Simulation summary

According to r2SCAN meta-GGA, CuAgGa2Se4 (I-4, tetragonal) has a Debye temperature from elastic constants of 242.0 K. According to DFT (PBEsol), Na2Li2HfO4 (C2/m, monoclinic) has a Debye temperature from elastic constants of 449.8 K. According to PET-OMAD-S+D3(BJ) (machine-learned potential), Cd8Te3Se4S (P3m1, trigonal) has a Debye temperature from elastic constants of 162.6 K. According to DFT (PBEsol), La3B4 (Immm, orthorhombic) has a Debye temperature from elastic constants of 255.7 K. According to MACE-MPA-0 (machine-learned potential), Zr5NbB5 (C2/m) has a Debye temperature from elastic constants of 496.8 K. In the lab, Rh0.75Ru0.25 (alloy, Fm-3m) shows a Debye temperature of 396.9 K (calorimetric, from 1.4 to 4.2 K data, low-temperature specific heat). According to DFT (PBEsol), RuRh3 (I4/mmm, tetragonal) has a Debye temperature from elastic constants of 539.2 K. According to SevenNet-l3i5 (machine-learned potential), SrPbTe2 (P-31m) has a Debye temperature from elastic constants of 155.6 K. According to r2SCAN meta-GGA, chromium tetraboride (Immm, orthorhombic) has a Debye temperature from elastic constants of 1340 K. According to HSE06 hybrid DFT, LuSc3C2F4 (Cm, monoclinic) has a Debye temperature from elastic constants of 409.7 K. According to r2SCAN meta-GGA, WMoCrC3 (Amm2, orthorhombic) has a Debye temperature from elastic constants of 767.0 K. At the DFT (PBEsol) level, RaAgSF (P4/nmm) shows a Debye temperature from elastic constants of 222.8 K. According to DFT (PBEsol), Co4NiAg3 (Cmmm, orthorhombic) has a Debye temperature from elastic constants of 361.3 K. At the DFT (PBEsol) level, Sc3CoAg2 (Cmmm) shows a Debye temperature from elastic constants of 286.9 K. At the PET-OMat-S (machine-learned potential) level, Pt5PdCo6 (Immm, orthorhombic) shows a Debye temperature from elastic constants of 353.4 K. At the DFT (PBEsol) level, InAuNiSn (C2/m, monoclinic) shows a Debye temperature from elastic constants of 229.0 K. At the DFT (PBEsol) level, CoPdAu2Sn4 (C2/m, monoclinic) shows a Debye temperature from elastic constants of 225.4 K.